MACE-MPA-0 (machine-learned potential) run on Nb4Ga2BC (P312) finished: atomic volume = 15.0 Å^3/atom
SevenNet-0 (machine-learned potential) run on Cd4HgO5 (C2/m) finished: formation energy per atom = -0.87 eV/atom
HSE06 run on Y3GaO6 (Cmc21), at 5 GPa finished: E_onset (α = 10 μm⁻¹) = 6.403 eV, reflectivity at 589 nm = 9.884 %, 589 nm refractive index = 1.917, imaginary part of the refractive index at 589 nm = 0.000, 193 nm refractive index = 2.393, imaginary part of the refractive index at 193 nm = 0.156
PET-OMat-S (machine-learned potential) run on MgDy2S3 (P-3m1) finished: formation energy per atom = -1.78 eV/atom
PET-OMat-S (machine-learned potential) run on CoPdSi4 (R-3m) finished: single-crystal elastic constant C44 = 49.43 GPa, Voigt-Reuss-Hill Poisson ratio ν_VRH = 0.357, polycrystalline P-wave velocity = 6.108 km/s, shear sound speed (polycrystalline) = 2.880 km/s, Debye temperature from elastic constants = 396.5 K
LDA run on TiAl3 (Fm-3m) finished: mean density of states in a window of roughly ±0.2 eV centred on EF = 1.038 states/eV per atom, avg. Fermi velocity vF = 3.206 10⁵ m/s
SevenNet-0 (machine-learned potential) run on Ti4NbCo5 (P4/mmm), -2.4% biaxial strain in the (100) plane finished: atomic volume = 13.4 Å^3/atom
PET-OMAD-S (machine-learned potential) run on Sc3Pd2Ga4 (P-6) finished: G_Hill = 41.99 GPa, aggregate Young's modulus Y (VRH) = 110.5 GPa, single-crystal elastic constant C11 = 170.0 GPa, single-crystal elastic constant C12 = 56.39 GPa, single-crystal elastic constant C13 = 91.52 GPa, single-crystal elastic constant C33 = 100.8 GPa
r2SCAN-L run on MoAs2 (Cmc2_1), +2% isotropic strain within the (001) plane finished: mean density of states in a window of roughly ±0.2 eV centred on EF = 0.217 states/eV per atom, E_strain = 11.60 meV/atom, mean in-plane normal stress in the tension-positive convention = 5.232 GPa
LDA run on NbMo3Se5Te3 (P3m1) (remark: doubtful: it includes the strain energy of another functional's geometry) finished: formation energy per atom = -0.55 eV/atom
MACE-MPA-0 (machine-learned potential) run on Sc3GaO (Pmmm) (remark: without LO-TO splitting) finished: maximum zone-center phonon frequency (no LO-TO splitting) = 466 1/cm
HSE06 run on SrZnOTe (P6_3mc) finished: calculated band gap Eg = 2.97 eV